| Compound | System | Functional | Remark | Result |
|---|---|---|---|---|
| bare α-Al2O3(0001) | etch step Cl2(g) → Cl (on 1 Al) + Cl (on 1 O) (Cl2 breaking its Cl-Cl bond), 1.37 nm² cell | ωB97M-V//r²SCAN+rVV10 | not checked against measurements | adsorption energy before reaction (negative if bound) -0.37 eV; reaction energy (from the separated reactants to the product) -0.91 eV |
| otherwise H-terminated Ge(110) | reaction Si3H8(g) → Si2H5* + SiH3* (dissociative adsorption) at two bonded surface atoms (bare Ge and bare Ge), 1.36 nm² surface cell | HSE06-D3(BJ)//r²SCAN+rVV10 with a ωB97M-V cluster correction | not checked against measurements | adsorption energy before reaction (negative if bound) -0.68 eV; reaction energy (from the separated reactants to the product) -2.22 eV |
| dimerized Si(100)-(2×1) with one terminal Si-F bond per dimer atom | etch step F2(g) → F (on a further Si and a further Si) + F (on the site's own Si), with the surface's Si-Si parted (the first reaction of F2 near the Si-Si back bond of (*Ge)(*Si)SiF2; once the site has reacted with 1 F2; Ge in place of one of the site's Si neighbours), 1.18 nm² surface cell | RPBE//r²SCAN+rVV10 | not checked against measurements | adsorption energy before reaction (negative if bound) 0.17 eV; reaction energy (from the separated reactants to the product) -5.12 eV |
| bare Co(0001) | etch step CCl4(g) → CCl3 (on 2 Co) + Cl (on 3 Co), where the CCl3 is held only through its Cl, with no bond from its C to the surface (CCl4 breaking its C-Cl bond), 0.84 nm² cell | RPBE//r²SCAN+rVV10 | not checked against measurements | adsorption energy before reaction (negative if bound) 0.57 eV |
| clean (2×1)-reconstructed Si₀.₇₅Ge₀.₂₅(001) under −1.0% epitaxial strain, matched to Si | reaction BH3(g) → BH2* + H* (dissociative adsorption) at the two atoms of one dimer (bare Ge and bare Ge), 2.36 nm² surface cell | rev-vdW-DF2//r²SCAN+rVV10 | not checked against measurements; one random arrangement of the alloy | adsorption energy before reaction (negative if bound) -1.26 eV; reaction energy (from the separated reactants to the product) -1.20 eV |
| otherwise clean GaN(10-10) | reaction Al(CH3)3(g) + NH2* → NH(Al(CH3)2)* + CH4(g) (exchange with a surface group; the two bonds swap partners) at a surface Ga atom, a neighbouring N bears H, 1.32 nm² cell | ωB97M-V//r²SCAN+rVV10 | not checked against measurements | adsorption energy before reaction (negative if bound) -2.30 eV; reaction energy (from the separated reactants to the separated products) -1.89 eV; reaction energy (from the separated reactants to the adsorbed products, before desorption) -1.99 eV; desorption energy of the gaseous product 0.10 eV |
| NH₂/NH-terminated β-Si₃N₄(0001) (6.0 NH₂ nm⁻², 6.0 NH nm⁻²) | reaction N-SiH(NMe2)2* + N2H4 → N-SiH(NMe2)(NHNH2)* + HNMe2 (co-reactant's ligand exchange; following N-H* + SiH(NMe2)3 → N-SiH(NMe2)2* + HNMe2; the grafted Si is bonded to one NH of the surface), 1.50 nm² surface cell | r²SCAN+rVV10 | not checked against measurements | adsorption energy before reaction (negative if bound) -0.52 eV; reaction energy (from the separated reactants to the separated products) 0.14 eV; reaction energy (from the separated reactants to the separated products, at the best site found) -0.07 eV; reaction energy (from the separated reactants to the adsorbed products, before desorption) -0.26 eV; desorption energy of the gaseous product 0.40 eV |
| SiO₂(101) (α-cristobalite) with a surface hydroxyl density of 4.9 nm⁻² in the form of single silanols | etch step (*NH)(*O)2SiF + HCl(g) → (*O)2SiClF···*NH2 (HCl adding across the Si-N back bond; NH in place of one of the site's O neighbours), 1.63 nm² surface cell | r²SCAN+rVV10 | not checked against measurements | adsorption energy before reaction (negative if bound) -0.36 eV; reaction energy (from the separated reactants to the product) 0.27 eV; reaction energy (from the separated reactants to the product, at the best site found) 0.01 eV |
| Si₀.₅Ge₀.₅(100)(2×1) with one F per dimer atom | etch step (*Ge)2GeF2 + F2(g) → (*Ge)GeF3 + *GeF (F2 breaking the Ge-Ge back bond; once the site has reacted with 1 F2), 1.22 nm² surface cell | ωB97M-V//r²SCAN+rVV10 | not checked against measurements; one random arrangement of the alloy | adsorption energy before reaction (negative if bound) -0.09 eV; reaction energy (from the separated reactants to the product) -6.15 eV; reaction energy (from the separated reactants to the product, at the best site found) -6.24 eV |
| adsorbate-free Ge(001)-(2×1) | reaction PH3(g) → PH2* + H* (dissociative adsorption; PH2 goes to the Ga atom and H to the Ge atom) at the two atoms of one dimer (bare Ge and bare Ga), 2.56 nm² surface cell | rev-vdW-DF2//r²SCAN+rVV10 | not checked against measurements; the adsorbed state is at another site | adsorption energy before reaction (negative if bound) -0.83 eV |
| adsorbate-free Si(001)-(2×1) | reaction BH3(g) → BH2* + H* (dissociative adsorption; BH2 goes to the Sb atom and H to the Si atom) at the two atoms of one dimer (bare Si and bare Sb), 2.36 nm² surface cell | HSE06-D3(BJ)//r²SCAN+rVV10 | not checked against measurements; the adsorbed state is at another site | adsorption energy before reaction (negative if bound) -2.20 eV |
| H-terminated In₀.₅Ga₀.₅P(001)-(2×2) | reaction Zn(CH3)2(g) + H* → ZnCH3* + CH4(g) (exchange with a surface group; the molecule's C atom bonds to the surface group's H atom, and the rest of the molecule stays on the surface) at a surface P atom, one H per dimer, 1.28 nm² cell | r²SCAN+rVV10 | not checked against measurements; one random arrangement of the alloy | adsorption energy before reaction (negative if bound) -0.62 eV; reaction energy (from the separated reactants to the separated products) -1.21 eV; reaction energy (from the separated reactants to the adsorbed products, before desorption) -1.34 eV; desorption energy of the gaseous product 0.12 eV |